Relaxed structures from a DFT study of the reaction SH* → S* + H* (decomposition of an adsorbed fragment; the group's H moves to a surface Ge atom that is two bonds from its site, and its S atom bonds to a surface Ge atom that is bonded to its site) at the two atoms of one dimer (Ge-SH and Ge-H) on otherwise clean Ge(001)-2×1

They can include metastable forms and reference structures, such as a clean host or a free molecule. Learned potentials proposed many of the starting structures, and made any amorphous part.

A slab (Ge112H34S), relaxed in r2SCAN+rVV10 with the first 64 atoms held:
147
Lattice="16.001 0 0 0 16.001 0 0 0 25" pbc="T T F"
H 2 0.829 6
H 6 0.829 6
H 10.001 0.829 6
H 14.001 0.829 6
H 2 3.171 6
H 6 3.171 6
H 10.001 3.171 6
H 14.001 3.171 6
H 2 4.829 6
H 6 4.829 6
H 10.001 4.829 6
H 14.001 4.829 6
H 2 7.171 6
H 6 7.171 6
H 10.001 7.171 6
H 14.001 7.171 6
H 2 8.83 6
H 6 8.83 6
H 10.001 8.83 6
H 14.001 8.83 6
H 2 11.172 6
H 6 11.172 6
H 10.001 11.172 6
H 14.001 11.172 6
H 2 12.83 6
H 6 12.83 6
H 10.001 12.83 6
H 14.001 12.83 6
H 2 15.172 6
H 6 15.172 6
H 10.001 15.172 6
H 14.001 15.172 6
Ge 2 2 7
Ge 6 2 7
Ge 10.001 2 7
Ge 14.001 2 7
Ge 2 6 7
Ge 6 6 7
Ge 10.001 6 7
Ge 14.001 6 7
Ge 2 10.001 7
Ge 6 10.001 7
Ge 10.001 10.001 7
Ge 14.001 10.001 7
Ge 2 14.001 7
Ge 6 14.001 7
Ge 10.001 14.001 7
Ge 14.001 14.001 7
Ge 0 2 8.414
Ge 4 2 8.414
Ge 8.001 2 8.414
Ge 12.001 2 8.414
Ge 0 6 8.414
Ge 4 6 8.414
Ge 8.001 6 8.414
Ge 12.001 6 8.414
Ge 0 10.001 8.414
Ge 4 10.001 8.414
Ge 8.001 10.001 8.414
Ge 12.001 10.001 8.414
Ge 0 14.001 8.414
Ge 4 14.001 8.414
Ge 8.001 14.001 8.414
Ge 12.001 14.001 8.414
Ge 4.014 0 9.827
Ge 7.939 0 9.825
Ge 12.011 0 9.828
Ge 15.936 0 9.823
Ge 4.059 3.999 9.821
Ge 7.987 3.998 9.82
Ge 12.061 3.999 9.824
Ge 15.984 4.001 9.826
Ge 4.011 8 9.825
Ge 7.952 8.001 9.821
Ge 12.022 8 9.821
Ge 15.936 8.001 9.826
Ge 4.059 12.002 9.821
Ge 7.988 12.004 9.821
Ge 12.061 12.002 9.824
Ge 15.984 12.001 9.826
Ge 1.967 0.001 11.144
Ge 2.03 4.002 11.144
Ge 10.027 4.003 11.142
Ge 1.967 8.001 11.147
Ge 9.982 8.001 11.143
Ge 2.03 12.003 11.143
Ge 10.027 12 11.144
Ge 9.965 0 11.155
Ge 5.974 -0.001 11.333
Ge 13.97 0 11.331
Ge 6.029 3.991 11.319
Ge 14.028 4.005 11.332
Ge 5.981 8 11.316
Ge 13.973 8 11.337
Ge 6.029 12.008 11.319
Ge 14.028 11.995 11.333
Ge 2 2.002 12.532
Ge 10.008 2.007 12.539
Ge 1.999 6 12.537
Ge 10.043 5.996 12.514
Ge 2 10.004 12.534
Ge 10.042 10.005 12.515
Ge 2.001 14.002 12.535
Ge 10.007 13.997 12.543
Ge 6.002 2 12.796
Ge 14.004 2.001 12.79
Ge 5.986 5.996 12.768
Ge 13.987 5.997 12.801
Ge 5.985 10.003 12.769
Ge 13.986 10.003 12.802
Ge 6.002 13.998 12.795
Ge 14.004 13.999 12.789
Ge 0.089 1.87 14.129
Ge 8.091 1.857 14.136
Ge 3.912 2.128 14.128
Ge 11.921 2.13 14.134
Ge 3.915 5.866 14.133
Ge 11.889 5.905 14.123
Ge 8.097 6.012 14.061
Ge 0.081 6.126 14.126
Ge 0.083 9.869 14.125
Ge 8.096 9.986 14.063
Ge 3.912 10.132 14.131
Ge 11.888 10.096 14.123
Ge 3.915 13.869 14.131
Ge 11.924 13.869 14.138
Ge 0.088 14.126 14.129
Ge 8.089 14.142 14.139
Ge 11.021 -0.001 14.918
Ge 9.052 3.947 14.94
Ge 0.984 4 14.919
Ge 3.014 7.998 14.911
Ge 0.985 11.995 14.916
Ge 9.051 12.051 14.942
Ge 3.013 15.998 14.914
Ge 8.855 7.998 15.312
Ge 11.352 8.001 15.292
Ge 8.63 -0.001 15.75
Ge 3.379 3.995 15.747
Ge 11.433 4.018 15.744
Ge 0.626 7.998 15.736
Ge 3.379 12.001 15.748
Ge 11.432 11.982 15.745
Ge 0.623 15.999 15.742
H 11.774 8.002 16.773
H 6.87 7.966 17.165
S 8.183 7.994 17.455

A slab (Ge112H36S), relaxed in r2SCAN+rVV10 with the first 64 atoms held:
149
Lattice="16.001 0 0 0 16.001 0 0 0 25" pbc="T T F"
H 2 0.829 6
H 6 0.829 6
H 10.001 0.829 6
H 14.001 0.829 6
H 2 3.171 6
H 6 3.171 6
H 10.001 3.171 6
H 14.001 3.171 6
H 2 4.829 6
H 6 4.829 6
H 10.001 4.829 6
H 14.001 4.829 6
H 2 7.171 6
H 6 7.171 6
H 10.001 7.171 6
H 14.001 7.171 6
H 2 8.83 6
H 6 8.83 6
H 10.001 8.83 6
H 14.001 8.83 6
H 2 11.172 6
H 6 11.172 6
H 10.001 11.172 6
H 14.001 11.172 6
H 2 12.83 6
H 6 12.83 6
H 10.001 12.83 6
H 14.001 12.83 6
H 2 15.172 6
H 6 15.172 6
H 10.001 15.172 6
H 14.001 15.172 6
Ge 2 2 7
Ge 6 2 7
Ge 10.001 2 7
Ge 14.001 2 7
Ge 2 6 7
Ge 6 6 7
Ge 10.001 6 7
Ge 14.001 6 7
Ge 2 10.001 7
Ge 6 10.001 7
Ge 10.001 10.001 7
Ge 14.001 10.001 7
Ge 2 14.001 7
Ge 6 14.001 7
Ge 10.001 14.001 7
Ge 14.001 14.001 7
Ge 0 2 8.414
Ge 4 2 8.414
Ge 8.001 2 8.414
Ge 12.001 2 8.414
Ge 0 6 8.414
Ge 4 6 8.414
Ge 8.001 6 8.414
Ge 12.001 6 8.414
Ge 0 10.001 8.414
Ge 4 10.001 8.414
Ge 8.001 10.001 8.414
Ge 12.001 10.001 8.414
Ge 0 14.001 8.414
Ge 4 14.001 8.414
Ge 8.001 14.001 8.414
Ge 12.001 14.001 8.414
Ge 4.02 -0.001 9.828
Ge 7.942 0.001 9.826
Ge 12.014 0.004 9.823
Ge 15.941 0.001 9.822
Ge 4.055 3.996 9.816
Ge 7.995 3.999 9.827
Ge 12.051 4.001 9.83
Ge 15.986 3.998 9.822
Ge 4.015 8 9.826
Ge 7.951 8.001 9.823
Ge 12.026 7.999 9.819
Ge 15.943 8 9.822
Ge 4.056 12.004 9.818
Ge 7.99 12.001 9.825
Ge 12.04 11.998 9.828
Ge 15.99 12.004 9.821
Ge 1.97 0 11.143
Ge 2.029 4.001 11.143
Ge 1.97 8.002 11.146
Ge 9.988 8.004 11.138
Ge 2.031 12.005 11.146
Ge 9.974 0 11.151
Ge 10.026 4.03 11.176
Ge 10.017 11.976 11.174
Ge 13.972 0.006 11.325
Ge 6.023 3.982 11.307
Ge 14.029 3.995 11.321
Ge 5.981 8.004 11.322
Ge 13.98 7.994 11.328
Ge 6.021 12.019 11.312
Ge 14.024 12.007 11.307
Ge 5.978 15.993 11.338
Ge 1.999 2.001 12.53
Ge 10.005 2.009 12.546
Ge 1.998 6 12.536
Ge 1.999 10.004 12.534
Ge 10.005 9.961 12.548
Ge 2 14.004 12.538
Ge 9.964 14.001 12.52
Ge 10.039 6.04 12.555
Ge 5.976 5.98 12.75
Ge 5.996 1.998 12.792
Ge 14.003 2 12.794
Ge 13.993 5.982 12.784
Ge 5.986 10.02 12.76
Ge 14.014 10.018 12.762
Ge 6.017 13.998 12.807
Ge 14.013 14.002 12.773
Ge 8.08 1.843 14.142
Ge 0.09 1.87 14.129
Ge 3.908 2.125 14.127
Ge 11.92 2.146 14.148
Ge 3.915 5.864 14.126
Ge 11.911 5.891 14.125
Ge 8.072 5.99 14.057
Ge 0.079 6.125 14.12
Ge 0.084 9.873 14.124
Ge 8.085 10.026 14.057
Ge 11.918 10.015 14.066
Ge 3.914 10.133 14.123
Ge 3.919 13.866 14.129
Ge 11.904 13.972 14.073
Ge 0.087 14.128 14.133
Ge 8.123 14.085 14.128
Ge 10.959 0.046 14.938
Ge 0.985 4.001 14.915
Ge 3.02 7.999 14.905
Ge 0.985 11.997 14.919
Ge 3.014 15.993 14.915
Ge 9.04 3.93 14.953
Ge 8.717 12.024 15.328
Ge 11.209 11.989 15.343
Ge 8.232 8.01 15.438
Ge 11.821 7.977 15.414
Ge 0.622 0 15.745
Ge 3.378 3.997 15.743
Ge 0.623 7.996 15.733
Ge 3.379 11.998 15.744
Ge 8.578 15.966 15.745
Ge 11.421 4.025 15.759
H 7.082 7.987 16.461
H 12.959 8.008 16.453
S 10.025 8.022 16.774
H 8.214 11.977 16.78
H 11.775 12.011 16.771

A slab (Ge112H34S), relaxed in r2SCAN+rVV10 with the first 64 atoms held:
147
Lattice="16.001 0 0 0 16.001 0 0 0 25" pbc="T T F"
H 2 0.829 6
H 6 0.829 6
H 10.001 0.829 6
H 14.001 0.829 6
H 2 3.171 6
H 6 3.171 6
H 10.001 3.171 6
H 14.001 3.171 6
H 2 4.829 6
H 6 4.829 6
H 10.001 4.829 6
H 14.001 4.829 6
H 2 7.171 6
H 6 7.171 6
H 10.001 7.171 6
H 14.001 7.171 6
H 2 8.83 6
H 6 8.83 6
H 10.001 8.83 6
H 14.001 8.83 6
H 2 11.172 6
H 6 11.172 6
H 10.001 11.172 6
H 14.001 11.172 6
H 2 12.83 6
H 6 12.83 6
H 10.001 12.83 6
H 14.001 12.83 6
H 2 15.172 6
H 6 15.172 6
H 10.001 15.172 6
H 14.001 15.172 6
Ge 2 2 7
Ge 6 2 7
Ge 10.001 2 7
Ge 14.001 2 7
Ge 2 6 7
Ge 6 6 7
Ge 10.001 6 7
Ge 14.001 6 7
Ge 2 10.001 7
Ge 6 10.001 7
Ge 10.001 10.001 7
Ge 14.001 10.001 7
Ge 2 14.001 7
Ge 6 14.001 7
Ge 10.001 14.001 7
Ge 14.001 14.001 7
Ge 0 2 8.414
Ge 4 2 8.414
Ge 8.001 2 8.414
Ge 12.001 2 8.414
Ge 0 6 8.414
Ge 4 6 8.414
Ge 8.001 6 8.414
Ge 12.001 6 8.414
Ge 0 10.001 8.414
Ge 4 10.001 8.414
Ge 8.001 10.001 8.414
Ge 12.001 10.001 8.414
Ge 0 14.001 8.414
Ge 4 14.001 8.414
Ge 8.001 14.001 8.414
Ge 12.001 14.001 8.414
Ge 4.019 0 9.827
Ge 7.943 0 9.827
Ge 12.014 0.002 9.823
Ge 15.941 0.001 9.821
Ge 4.055 3.996 9.815
Ge 7.995 4 9.828
Ge 12.051 4.002 9.831
Ge 15.987 3.998 9.821
Ge 4.016 8 9.824
Ge 7.949 8.002 9.826
Ge 12.022 8 9.823
Ge 15.943 7.999 9.821
Ge 4.056 12.005 9.816
Ge 7.99 12 9.827
Ge 12.04 11.996 9.831
Ge 15.991 12.004 9.819
Ge 1.97 0 11.142
Ge 2.03 4.001 11.143
Ge 1.97 8 11.144
Ge 2.031 12.003 11.144
Ge 9.977 -0.001 11.152
Ge 10.025 4.027 11.179
Ge 9.984 7.999 11.15
Ge 10.015 11.975 11.182
Ge 13.973 0.009 11.323
Ge 6.022 3.984 11.306
Ge 14.03 3.994 11.319
Ge 5.978 8.002 11.323
Ge 13.979 7.992 11.327
Ge 6.019 12.021 11.31
Ge 14.027 12.01 11.304
Ge 5.976 15.996 11.336
Ge 1.999 2.001 12.53
Ge 10.001 2.005 12.545
Ge 1.999 6 12.535
Ge 2 10.001 12.531
Ge 2 14.003 12.535
Ge 9.954 13.997 12.53
Ge 10.045 6.038 12.57
Ge 10.003 9.96 12.569
Ge 5.997 2 12.791
Ge 14.001 2.002 12.793
Ge 5.978 5.978 12.752
Ge 13.998 5.98 12.78
Ge 5.98 10.022 12.754
Ge 14.023 10.021 12.755
Ge 6.014 14.002 12.804
Ge 14.016 14.004 12.769
Ge 8.08 1.845 14.14
Ge 0.089 1.871 14.127
Ge 3.909 2.128 14.127
Ge 11.918 2.147 14.144
Ge 3.916 5.864 14.123
Ge 11.92 5.887 14.13
Ge 8.06 5.991 14.077
Ge 0.081 6.127 14.119
Ge 0.086 9.87 14.12
Ge 8.058 10.03 14.076
Ge 11.938 10.017 14.073
Ge 3.914 10.135 14.119
Ge 3.917 13.87 14.126
Ge 11.914 13.962 14.078
Ge 0.087 14.131 14.13
Ge 8.11 14.098 14.133
Ge 10.966 0.043 14.927
Ge 9.037 3.933 14.949
Ge 0.987 4.003 14.912
Ge 3.025 8 14.904
Ge 0.985 11.999 14.91
Ge 3.013 15.997 14.913
Ge 8.698 12.034 15.326
Ge 11.851 7.973 15.409
Ge 11.213 11.988 15.371
Ge 8.179 8.01 15.476
Ge 0.622 0.002 15.743
Ge 3.378 3.999 15.742
Ge 0.625 7.997 15.733
Ge 3.376 12 15.739
Ge 8.584 15.974 15.746
Ge 11.417 4.022 15.757
H 12.992 8.001 16.449
S 10.026 8.04 16.739
H 8.186 11.991 16.775

A slab (Ge112H36S), relaxed in r2SCAN+rVV10 with the first 64 atoms held:
149
Lattice="16.001 0 0 0 16.001 0 0 0 25" pbc="T T F"
H 2 0.829 6
H 6 0.829 6
H 10.001 0.829 6
H 14.001 0.829 6
H 2 3.171 6
H 6 3.171 6
H 10.001 3.171 6
H 14.001 3.171 6
H 2 4.829 6
H 6 4.829 6
H 10.001 4.829 6
H 14.001 4.829 6
H 2 7.171 6
H 6 7.171 6
H 10.001 7.171 6
H 14.001 7.171 6
H 2 8.83 6
H 6 8.83 6
H 10.001 8.83 6
H 14.001 8.83 6
H 2 11.172 6
H 6 11.172 6
H 10.001 11.172 6
H 14.001 11.172 6
H 2 12.83 6
H 6 12.83 6
H 10.001 12.83 6
H 14.001 12.83 6
H 2 15.172 6
H 6 15.172 6
H 10.001 15.172 6
H 14.001 15.172 6
Ge 2 2 7
Ge 6 2 7
Ge 10.001 2 7
Ge 14.001 2 7
Ge 2 6 7
Ge 6 6 7
Ge 10.001 6 7
Ge 14.001 6 7
Ge 2 10.001 7
Ge 6 10.001 7
Ge 10.001 10.001 7
Ge 14.001 10.001 7
Ge 2 14.001 7
Ge 6 14.001 7
Ge 10.001 14.001 7
Ge 14.001 14.001 7
Ge 0 2 8.414
Ge 4 2 8.414
Ge 8.001 2 8.414
Ge 12.001 2 8.414
Ge 0 6 8.414
Ge 4 6 8.414
Ge 8.001 6 8.414
Ge 12.001 6 8.414
Ge 0 10.001 8.414
Ge 4 10.001 8.414
Ge 8.001 10.001 8.414
Ge 12.001 10.001 8.414
Ge 0 14.001 8.414
Ge 4 14.001 8.414
Ge 8.001 14.001 8.414
Ge 12.001 14.001 8.414
Ge 4.023 0.004 9.841
Ge 7.96 0.005 9.839
Ge 12.002 0.011 9.844
Ge 15.933 0.001 9.825
Ge 4.04 3.991 9.807
Ge 7.976 3.996 9.808
Ge 12.07 3.977 9.807
Ge 15.981 3.997 9.828
Ge 4.017 8.01 9.817
Ge 7.965 8.005 9.818
Ge 12.06 8.02 9.793
Ge 15.961 8.004 9.815
Ge 4.053 11.997 9.829
Ge 7.974 11.996 9.828
Ge 15.962 12.002 9.835
Ge 12.014 11.99 9.852
Ge 10.027 3.939 11.094
Ge 2.026 4 11.146
Ge 1.982 7.999 11.149
Ge 10.031 8.054 11.089
Ge 2.016 12.002 11.144
Ge 1.964 15.999 11.147
Ge 9.969 0.026 11.209
Ge 9.971 11.962 11.207
Ge 13.971 0.002 11.339
Ge 6.004 3.976 11.287
Ge 14.023 3.981 11.333
Ge 5.982 8.033 11.302
Ge 14.003 8.011 11.31
Ge 6.024 11.99 11.34
Ge 13.994 12.006 11.347
Ge 6 0.01 11.352
Ge 10.169 5.998 12.3
Ge 1.984 2 12.535
Ge 2.035 5.999 12.54
Ge 1.991 10.002 12.533
Ge 1.992 13.998 12.54
Ge 10.018 13.998 12.54
Ge 9.966 2.038 12.632
Ge 9.953 9.942 12.61
Ge 5.958 6 12.676
Ge 14.058 6.003 12.748
Ge 5.998 2.022 12.825
Ge 13.968 1.995 12.821
Ge 6.008 9.991 12.833
Ge 13.993 9.995 12.796
Ge 5.987 13.999 12.793
Ge 13.97 14.008 12.814
Ge 8.195 6.019 13.625
Ge 11.942 5.998 13.996
Ge 0.073 1.868 14.134
Ge 3.894 2.138 14.129
Ge 3.951 5.872 14.143
Ge 0.114 6.124 14.12
Ge 0.082 9.864 14.133
Ge 11.885 9.989 14.107
Ge 3.901 10.136 14.128
Ge 3.904 13.871 14.138
Ge 8.096 13.968 14.097
Ge 0.071 14.13 14.131
Ge 11.867 14.093 14.145
Ge 11.867 1.933 14.174
Ge 8.029 2.166 14.303
Ge 8.071 9.907 14.258
Ge 3.007 0.004 14.919
Ge 0.993 3.992 14.918
Ge 3.027 8 14.916
Ge 0.973 12.001 14.918
Ge 9.068 0.043 15.001
Ge 11.321 4.042 15.314
Ge 8.845 4.407 15.298
Ge 8.803 7.657 15.293
Ge 11.288 7.944 15.314
Ge 11.287 12.021 15.341
Ge 8.791 11.984 15.393
Ge 11.442 0.001 15.741
Ge 0.634 7.99 15.743
Ge 3.365 11.999 15.75
Ge 0.619 15.998 15.743
Ge 3.387 4.001 15.754
H 11.808 4.16 16.768
H 11.805 7.862 16.759
H 11.799 11.992 16.792
H 8.269 12.077 16.837
S 8.351 6.021 16.914

A slab (Ge112H34S), relaxed in r2SCAN+rVV10 with the first 64 atoms held:
147
Lattice="16.001 0 0 0 16.001 0 0 0 25" pbc="T T F"
H 2 0.829 6
H 6 0.829 6
H 10.001 0.829 6
H 14.001 0.829 6
H 2 3.171 6
H 6 3.171 6
H 10.001 3.171 6
H 14.001 3.171 6
H 2 4.829 6
H 6 4.829 6
H 10.001 4.829 6
H 14.001 4.829 6
H 2 7.171 6
H 6 7.171 6
H 10.001 7.171 6
H 14.001 7.171 6
H 2 8.83 6
H 6 8.83 6
H 10.001 8.83 6
H 14.001 8.83 6
H 2 11.172 6
H 6 11.172 6
H 10.001 11.172 6
H 14.001 11.172 6
H 2 12.83 6
H 6 12.83 6
H 10.001 12.83 6
H 14.001 12.83 6
H 2 15.172 6
H 6 15.172 6
H 10.001 15.172 6
H 14.001 15.172 6
Ge 2 2 7
Ge 6 2 7
Ge 10.001 2 7
Ge 14.001 2 7
Ge 2 6 7
Ge 6 6 7
Ge 10.001 6 7
Ge 14.001 6 7
Ge 2 10.001 7
Ge 6 10.001 7
Ge 10.001 10.001 7
Ge 14.001 10.001 7
Ge 2 14.001 7
Ge 6 14.001 7
Ge 10.001 14.001 7
Ge 14.001 14.001 7
Ge 0 2 8.414
Ge 4 2 8.414
Ge 8.001 2 8.414
Ge 12.001 2 8.414
Ge 0 6 8.414
Ge 4 6 8.414
Ge 8.001 6 8.414
Ge 12.001 6 8.414
Ge 0 10.001 8.414
Ge 4 10.001 8.414
Ge 8.001 10.001 8.414
Ge 12.001 10.001 8.414
Ge 0 14.001 8.414
Ge 4 14.001 8.414
Ge 8.001 14.001 8.414
Ge 12.001 14.001 8.414
Ge 4.024 0.005 9.839
Ge 7.963 0.006 9.844
Ge 12 0.012 9.848
Ge 15.937 0.001 9.822
Ge 4.041 3.991 9.806
Ge 7.974 3.996 9.809
Ge 12.072 3.976 9.808
Ge 15.982 3.997 9.827
Ge 4.015 8.01 9.815
Ge 7.963 8.005 9.818
Ge 12.057 8.02 9.795
Ge 15.961 8.003 9.814
Ge 4.053 11.996 9.829
Ge 7.972 11.997 9.828
Ge 15.963 12.001 9.833
Ge 12.014 11.99 9.852
Ge 1.967 -0.001 11.146
Ge 10.028 3.941 11.094
Ge 2.027 4.001 11.146
Ge 1.981 8 11.148
Ge 10.029 8.059 11.093
Ge 2.016 12.003 11.144
Ge 9.973 0.031 11.227
Ge 9.971 11.963 11.207
Ge 13.974 -0.001 11.335
Ge 6.002 3.975 11.289
Ge 14.025 3.982 11.333
Ge 5.977 8.033 11.298
Ge 14.003 8.008 11.308
Ge 6.023 11.989 11.341
Ge 13.996 12.004 11.345
Ge 5.998 0.012 11.351
Ge 10.162 5.998 12.299
Ge 1.986 2.001 12.534
Ge 2.033 6 12.539
Ge 1.991 10.003 12.533
Ge 1.993 14 12.538
Ge 9.942 9.953 12.616
Ge 10.007 13.988 12.552
Ge 9.954 2.062 12.654
Ge 5.951 6.001 12.674
Ge 5.998 2.021 12.827
Ge 13.979 1.993 12.816
Ge 14.054 6.002 12.75
Ge 6.005 9.988 12.832
Ge 13.998 9.992 12.791
Ge 5.984 14.001 12.791
Ge 13.979 14.005 12.809
Ge 8.185 6.025 13.622
Ge 11.942 5.972 14.004
Ge 0.077 1.863 14.134
Ge 3.894 2.137 14.129
Ge 3.948 5.871 14.144
Ge 0.112 6.122 14.118
Ge 0.082 9.859 14.133
Ge 11.894 9.984 14.103
Ge 3.899 10.134 14.126
Ge 3.903 13.871 14.137
Ge 8.083 13.973 14.11
Ge 0.076 14.128 14.129
Ge 11.884 14.08 14.144
Ge 11.888 1.924 14.175
Ge 8.015 2.184 14.325
Ge 8.059 9.905 14.265
Ge 3.007 0.003 14.92
Ge 0.991 3.99 14.918
Ge 3.024 7.998 14.917
Ge 0.974 11.996 14.915
Ge 9.063 0.053 14.986
Ge 8.857 4.423 15.303
Ge 8.803 7.66 15.289
Ge 11.289 7.935 15.3
Ge 11.347 4.026 15.367
Ge 8.79 11.982 15.396
Ge 11.298 12.012 15.357
Ge 0.631 7.986 15.743
Ge 3.365 11.997 15.748
Ge 0.618 15.995 15.745
Ge 11.437 15.994 15.716
Ge 3.385 3.999 15.754
H 11.803 7.871 16.745
H 8.258 12.072 16.837
S 8.346 6.037 16.915

A slab (Ge112H34S), relaxed in r2SCAN+rVV10 with the first 64 atoms held:
147
Lattice="16.001 0 0 0 16.001 0 0 0 25" pbc="T T F"
H 2 0.829 6
H 6 0.829 6
H 10.001 0.829 6
H 14.001 0.829 6
H 2 3.171 6
H 6 3.171 6
H 10.001 3.171 6
H 14.001 3.171 6
H 2 4.829 6
H 6 4.829 6
H 10.001 4.829 6
H 14.001 4.829 6
H 2 7.171 6
H 6 7.171 6
H 10.001 7.171 6
H 14.001 7.171 6
H 2 8.83 6
H 6 8.83 6
H 10.001 8.83 6
H 14.001 8.83 6
H 2 11.172 6
H 6 11.172 6
H 10.001 11.172 6
H 14.001 11.172 6
H 2 12.83 6
H 6 12.83 6
H 10.001 12.83 6
H 14.001 12.83 6
H 2 15.172 6
H 6 15.172 6
H 10.001 15.172 6
H 14.001 15.172 6
Ge 2 2 7
Ge 6 2 7
Ge 10.001 2 7
Ge 14.001 2 7
Ge 2 6 7
Ge 6 6 7
Ge 10.001 6 7
Ge 14.001 6 7
Ge 2 10.001 7
Ge 6 10.001 7
Ge 10.001 10.001 7
Ge 14.001 10.001 7
Ge 2 14.001 7
Ge 6 14.001 7
Ge 10.001 14.001 7
Ge 14.001 14.001 7
Ge 0 2 8.414
Ge 4 2 8.414
Ge 8.001 2 8.414
Ge 12.001 2 8.414
Ge 0 6 8.414
Ge 4 6 8.414
Ge 8.001 6 8.414
Ge 12.001 6 8.414
Ge 0 10.001 8.414
Ge 4 10.001 8.414
Ge 8.001 10.001 8.414
Ge 12.001 10.001 8.414
Ge 0 14.001 8.414
Ge 4 14.001 8.414
Ge 8.001 14.001 8.414
Ge 12.001 14.001 8.414
Ge 4.022 -0.002 9.832
Ge 7.947 0 9.831
Ge 12.014 0.003 9.828
Ge 15.936 0 9.825
Ge 4.05 3.995 9.811
Ge 7.994 4.002 9.824
Ge 12.054 4.005 9.83
Ge 15.989 3.996 9.816
Ge 4.011 8 9.821
Ge 7.958 8.002 9.82
Ge 12.032 8 9.82
Ge 15.943 8.001 9.821
Ge 4.052 12.007 9.813
Ge 7.998 11.999 9.832
Ge 12.045 11.991 9.839
Ge 15.988 12.005 9.818
Ge 2.028 3.996 11.141
Ge 1.97 8.002 11.146
Ge 9.989 8.019 11.144
Ge 2.029 12.007 11.142
Ge 1.968 15.998 11.143
Ge 10.022 4.021 11.175
Ge 10.017 11.99 11.201
Ge 9.977 15.99 11.162
Ge 6.017 3.969 11.297
Ge 14.036 3.984 11.312
Ge 5.985 8.008 11.306
Ge 13.982 8.007 11.331
Ge 6.016 12.038 11.3
Ge 14.033 12.018 11.311
Ge 5.982 15.986 11.342
Ge 13.97 15.995 11.332
Ge 2.001 1.998 12.531
Ge 10.017 2.008 12.546
Ge 2 5.997 12.528
Ge 10.075 6.052 12.549
Ge 1.996 10.005 12.53
Ge 2 14.001 12.54
Ge 10.062 9.952 12.593
Ge 9.98 14.008 12.567
Ge 5.947 5.978 12.718
Ge 5.96 10.03 12.727
Ge 5.999 1.995 12.794
Ge 14.002 1.996 12.79
Ge 14.017 5.976 12.755
Ge 13.999 10.03 12.764
Ge 6.034 13.997 12.825
Ge 13.977 14 12.796
Ge 8.036 5.893 14.035
Ge 8.085 1.81 14.137
Ge 0.088 1.865 14.126
Ge 3.91 2.122 14.127
Ge 11.921 2.1 14.146
Ge 3.908 5.864 14.124
Ge 11.951 5.888 14.117
Ge 0.086 6.123 14.115
Ge 0.077 9.88 14.111
Ge 3.911 10.146 14.122
Ge 8.035 10.183 14.053
Ge 11.946 10.155 14.143
Ge 3.923 13.867 14.127
Ge 0.074 14.129 14.122
Ge 11.904 13.82 14.152
Ge 8.133 14.049 14.159
Ge 0.986 3.996 14.911
Ge 3.023 8.007 14.895
Ge 0.979 12.004 14.913
Ge 3.013 15.991 14.914
Ge 11.009 15.96 14.911
Ge 9.092 3.875 14.954
Ge 8.501 8.037 15.047
Ge 11.96 8.012 15.333
Ge 8.877 12.054 15.412
Ge 3.38 3.994 15.743
Ge 11.467 4.014 15.745
Ge 0.625 8.003 15.719
Ge 3.373 12.006 15.746
Ge 0.622 15.995 15.738
Ge 8.625 15.952 15.735
Ge 11.418 11.975 15.817
H 13.003 7.975 16.474
S 10.034 8.049 16.604
H 8.112 11.971 16.75
